Computed values

formula, symmetry, functional, result
Li4Ca3Ge2N6, "C2/m, No. 12", r2SCAN+rVV10, shear modulus G 84 GPa; modulus of elasticity in tension 197 GPa
CsCuTeS7, "P2_1, No. 4", "r2SCAN+rVV10, at 300 K with vibrations", V(300 K) from r2SCAN with phonon contributions 29.36 Å³ per atom